BiCaO2Br (#11) | vdW-DF3-opt2 | formation energy: -2.06 eV/atom
rubidium orthovanadate (Rb3VO4) (#121) | r2SCAN+rVV10 | formation energy: -2.32 eV/atom
VTaO4 (#109) | DFT (PBE) | formation energy: -2.60 eV/atom
SrNb2O6 (P63/mcm) | DFT (r2SCAN) | formation energy: -3.09 eV/atom
CoYH3 (#63) | DFT (r2SCAN) | formation energy: -0.55 eV/atom
V2Si2O7 (#12) | DFT (r2SCAN) | formation energy: -2.80 eV/atom
V2SnTi3S4 (#187), no spin | DFT (PBE) | formation energy: -1.03 eV/atom
VAgBaO4 (#164) | r2SCAN+U | formation energy: -2.23 eV/atom